[GGA-PBEsol] WCo (P63/mmc), (11-22) facet, nonmagnetic calculation: workfunction = 4.75 eV
[r2SCAN+rVV10] Y4Co4Ga (C2/m): modulus of rigidity (G) = 30 GPa, modulus of elasticity = 80 GPa
[RPBE] Sc3Ni2In3 (P-62m): E_ads(H) from RPBE = -0.756 eV, DFT-RPBE CO adsorption energy = -1.55 eV, RPBE ΔΔE_ads (H − CO) = 0.79 eV
[r²SCAN] Zr3BN (Cmcm), (011) facet: surface energy γ = 1.97 J m⁻²